Simulation summary

compound BCl₃ at 120 degrees C
functional: B3LYP-D3(BJ) saddle energies with OrbMol vibrations in transition-state theory and a hole-coating simulation
log10 hole-coating exposure (Pa·s): 1.60